[DFT (PBE)] OPTa (#14): K_0 = 150 GPa
[PET-MAD-S 1.6+D3(BJ) (machine-learned potential)] S8Sn3Zr (#164): K_0 = 38 GPa
[SevenNet-l3i5 (machine-learned potential)] C5Mo3NNb3 (#157): K_0 = 218 GPa
[MACE-MPA-0 (machine-learned potential)] Pt3Th (#194): K_0 = 177 GPa
[DFT (LDA)] Cu2InAlO4 (P2/m): K_0 = 171 GPa
[PET-OMat-S (machine-learned potential)] Ge3HfN8Sn4 (#6): K_0 = 89 GPa
[MACE-MPA-0 (machine-learned potential)] TiVCo2Si2 (Pmn21): K_0 = 192 GPa
[PET-MAD-S 1.6+D3(BJ) (machine-learned potential)] Ge2MoSi4W2 (#5): K_0 = 193 GPa
[DFT (PBE)] ordered Cd0.5Mg0.5S0.5Se0.5 (#25): K_0 = 50 GPa
[MACE-MPA-0 (machine-learned potential)] ordered LiTa0.5Nb0.5O3 (#38): K_0 = 64 GPa
[DFT (PBE)] La2O6ScY (#6): K_0 = 63 GPa
[PET-OMAD-S (machine-learned potential)] Ge4NbTi (#22): K_0 = 131 GPa
[DFT (PBEsol)] N4Nb2TaZr (#156): K_0 = 325 GPa
[PET-MAD-S 1.6 (machine-learned potential)] Ge4HfSi4Ti2V (#21): K_0 = 129 GPa
[PET-OMat-S+D3(BJ) (machine-learned potential)] ordered Bi2S2.5Te0.5 (#12): K_0 = 35 GPa
[DFT (PBE)] GaH2O4Y (#6): K_0 = 115 GPa
[PET-MAD-S 1.6 (machine-learned potential)] ordered Cd0.25Mg0.75Se0.25S0.75 (#25): K_0 = 56 GPa
[DFT (PBEsol)] zinc blende aluminium nitride: K_0 = 202 GPa; vs experiment: AlN (wurtzite, P63mc): bulk modulus = 209 GPa (ultrasonics)
[rigid-ion Morse (force field)] Ti2GeO6 (C2) (remark: doubtful): K_0 = 89 GPa
[MACE-MPA-0 (machine-learned potential)] Fe2InSb (P-6m2): K_0 = 88 GPa
[GFN1-xTB (tight binding)] Al4SbAs2P (P-42m): K_0 = 70 GPa
[MACE-MPA-0 (machine-learned potential)] Hf2N6W3Zr (#143): K_0 = 243 GPa
[DFT (PBE)] In2MgSn (#65): K_0 = 40 GPa
[rigid-ion Morse (force field)] akimotoite (MgSiO3) (R-3): K_0 = 189 GPa; vs experiment: bulk modulus = 210 GPa (akimotoite, isothermal, from P-V-T fit)
[DFT (PBE)] Mo3CrN4 (P-6m2) (remark: doubtful): K_0 = 346 GPa
[DFT (PBE)] Cs2SnI6 (Fm-3m): K_0 = 7 GPa
[PET-OMat-S (machine-learned potential)] Sc4InN5 (I4/mmm): K_0 = 184 GPa
[MACE-MPA-0 (machine-learned potential)] CGe4Si5 (#44): K_0 = 71 GPa
[rigid-ion Morse (force field)] Mg3Zn2O5 (C2/m): K_0 = 176 GPa
[PET-OMAD-S (machine-learned potential)] ordered PbMo0.5W0.5O4 (#82): K_0 = 70 GPa
[PET-OMat-S (machine-learned potential)] CoFeNi8PdPt (#6): K_0 = 183 GPa
[DFT (r2SCAN)] Cd2SiGeAs4 (I-4): K_0 = 65 GPa